Na3Ag3W2O6F6 (R-3)
functional: r2SCAN with independent particles and HSE06's gap
Abbe number (νd): 25.3
polarization anisotropy of the absorption onset: 0.03 eV
IPA optical dielectric constant: 3.43
photovoltaic efficiency limit for an absorber thickness of 500 nm: 0.0 %
absorption coefficient at 589 nm: 0.00 per μm

Cd3ZnS4 (P-43m)
functional: DFT (r2SCAN)
lattice thermal conductivity κa at 300 K from r2SCAN BTE calculations: 10.59 W/m-K
phonon thermal conductivity along b at 300 K from r²SCAN Boltzmann transport calculations: 10.59 W/m-K
κL,c(300 K) from DFT (r2SCAN) + phonon BTE: 10.59 W/m-K
phonon MFP at 50% of cumulative κL at 300 K from the Boltzmann transport equation with r2SCAN: 138.6 nm
average LTC at 300 K excluding isotope scattering, from r2SCAN Boltzmann transport calculations: 11.09 W/m-K
proportion of heat-carrying phonon scattering due to four-phonon interactions in an r2SCAN BTE calculation at 300 K: 28.0 %

Cd2TeS (P3m1)
functional: Boltzmann equation in r2SCAN+rVV10
proportion of κL due to wave-like phonon tunnelling at 300 K (Boltzmann equation, r2SCAN): 1.29 %
lattice thermal conductivity anisotropy ratio κ_max/κ_min at 300 K (BTE, r2SCAN): 1.32
κ_lat along the lowest-conductivity axis (T = 300 K, BTE, r²SCAN): 3.06 W/m-K
mean fractional phonon linewidth at T = 300 K from r²SCAN Boltzmann transport calculations: 2.39 %
average lattice thermal conductivity at 300 K (r2SCAN+rVV10): 3.72 W/m-K

Ta₂Ba₄O₉ (P321)
functional: hybrid DFT (HSE06)
calculated minimum direct band gap: 5.72 eV
calculated density: 6.75 g/cm^3
E_hull (compound itself excluded from the hull): -50 meV/atom

InGeSe3 (P-31m)
functional: r2SCAN+rVV10
largest principal value of the r2SCAN BTE lattice thermal conductivity tensor at 300 K: 4.53 W/m-K

InPdLu (P-62m)
functional: DFT (r2SCAN)
ΔHf: -0.86 eV atom⁻¹

Ag2BeSiTe4 (I-42m)
functional: r2SCANh
calculated energy band gap: 0.94 eV

Na2MgGeTe4 (I-4)
functional: hybrid DFT (HSE06)
calculated minimum direct band gap: 1.94 eV

ScAsTe (Pnma)
functional: hybrid DFT (HSE06)
calculated minimum direct band gap: 0.60 eV

ZrRh₂Si (Cmcm), (131) slab
functional: DFT (r2SCAN)
surface energy: 2.00 J m-2

CaNb2Tc3 (P4/mmm)
functional: DFT (r2SCAN)
ΔHf: 0.01 eV atom⁻¹

AuLa₂ (Pnma)
functional: r2SCAN+D4
photon-energy span of the hyperbolic band: 0.00 eV
CIELAB chroma C*ab: 4
color coordinate L*: 84
a*: 0.00
b* color value (+ yellow, − blue): 4
minimum principal-axis plasma energy ħω_p,min: 2.21 eV

MgHg12 (Im-3)
functional: DFT (PBEsol)
bulk modulus B: 43 GPa

ZnSiAsP (Cc)
functional: hybrid DFT (HSE06)
calculated minimum direct band gap: 1.79 eV

BiMg₃Sb (P3m1)
functional: hybrid DFT (HSE06)
remark: without spin-orbit coupling
calculated energy band gap: 0.43 eV

PbPt₂Sc₅ (I4/mcm), non-spin-polarized
functional: DFT (r2SCAN)
ΔHf: -0.90 eV atom⁻¹